compound & symmetry & case & theory & remark & ΔE$_f$ [eV] \\
\hline
CsPH & P1, #1 & neutral vacancy on the H sublattice (3-fold site), 36-atom cell, from the pure elements & DFT-HSE06 & - & 0.66 \\
RuPdGa$_2$ & Fm$\bar{3}$m, #225 & neutral Ga on the Pd site, 32-atom cell, from the pure elements & DFT-r2SCAN & - & 2.63 \\
ScTiSnN & P-3m1 & neutral Sc vacancy, 32-atom cell, from the pure elements & BEEF-vdW & doubtful: it includes the strain energy of another functional's geometry & 3.02 \\
ScZnGa$_5$ & P4/mmm, #123 & neutral vacancy on the Ga sublattice (12-fold site), 28-atom cell, from the pure elements & DFT-HSE06 & doubtful: it includes the strain energy of another functional's geometry & 0.24 \\
Ga$_3$Al$_2$N$_2$As$_3$ & Cm, #8 & neutral As self-interstitial, 40-atom cell, from the pure elements & DFT-r2SCAN & - & 2.33 \\
Ca$_6$Ag$_{16}$N & Im$\bar{3}$m, #229 & neutral vacancy on the Ag sublattice (12-fold site), 46-atom cell, from the pure elements & PET-OMat-S (machine-learned potential) & - & 0.78 \\
CsKNa2Te2 & P4mm & neutral K vacancy, 24-atom cell, from the pure elements & DFT-PBEsol & - & 2.61 \\
La$_{13}$Zn$_2$ & P$\bar{1}$, #2 & neutral vacancy on the La sublattice (site 1 of 7), 30-atom cell, La-rich & SevenNet-0 (machine-learned potential) & - & 0.43 \\
MgSnZn$_2$O$_4$ & Cm, #8 & neutral vacancy on the Zn sublattice (site 1 of 2), 32-atom cell, from the pure elements & DFT-r2SCAN & - & 1.61 \\
Hf$_2$Ta$_2$C$_3$ & R3m, #160 & neutral Hf self-interstitial, 28-atom cell, from the pure elements & PET-OMat-S (machine-learned potential) & - & 7.92 \\
HfTi$_2$Zn$_3$ & P4/mmm, #123 & neutral Zn on the Ti site, 24-atom cell, from the pure elements & GAM & - & 0.46 \\
ZrFe$_{10}$Si$_2$ & C2/m, #12 & neutral Fe on the Si site, 26-atom cell, from the pure elements & r²SCAN+rVV10 & doubtful: it includes the strain energy of another functional's geometry & 1.48 \\
YGe$_2$TaO$_8$ & I$\bar{4}$m2, #119 & neutral vacancy on the Ge sublattice (site 1 of 2), 36-atom cell, from the pure elements & DFT-PBEsol & - & 10.78 \\
CdZn5O6 & Cm & neutral O vacancy (site 6 of 6), 24-atom cell, from the pure elements & DFT-PBEsol & - & 4.01 \\
FeCoNi$_2$ & P$\bar{3}$m1, #164 & neutral vacancy on the Fe sublattice, 36-atom cell, from the pure elements & MACE-MPA-0 (machine-learned potential) & - & 1.56 \\
K$_2$PdO$_2$ & Cmc2$_1$, #36 & neutral vacancy on the O sublattice (7-fold site), 30-atom cell, from the pure elements & DFT-PBEsol & - & 3.21 \\
In$_3$Al$_2$As$_5$ & C2/m, #12 & neutral vacancy on the In sublattice (site 2 of 2), 30-atom cell, from the pure elements & BEEF-vdW & doubtful: it includes the strain energy of another functional's geometry & 1.01 \\
Si5Ge3Sn2 & Imm2 & neutral Si vacancy (site 1 of 5), 30-atom cell, from the pure elements & DFT-r2SCAN & - & 1.91 \\
Ag$_7$In$_6$ & R$\bar{3}$m, #166 & neutral vacancy on the In sublattice (8-fold site), 26-atom cell, Ag-rich & PET-MAD-S 1.6 (machine-learned potential) & - & 0.58 \\
Sn$_3$Si$_4$Ge$_7$ & Imm2, #44 & neutral vacancy on the Sn sublattice (site 3 of 3), 28-atom cell, from the pure elements & DFT-PBEsol & - & 2.44 \\
Pd12Ag3Cu & P4/mmm & neutral Ag vacancy (site 1 of 2), 32-atom cell, from the pure elements & N12 & doubtful: it includes the strain energy of another functional's geometry & 1.84 \\
Cu4InSb & F-43m & neutral In-on-Cu antisite, 24-atom cell, from the pure elements & MACE-MPA-0 (machine-learned potential) & - & 0.50 \\
KB$_2$SbO$_6$ & R$\bar{3}$, #148 & neutral O self-interstitial, 40-atom cell, from the pure elements & BEEF-vdW & doubtful: it includes the strain energy of another functional's geometry & 1.92 \\
Nb$_2$Co$_2$GaBi & I$\bar{4}$2d, #122 & neutral Nb on the Ga site, 24-atom cell, from the pure elements & r²SCAN+rVV10 & - & 3.12 \\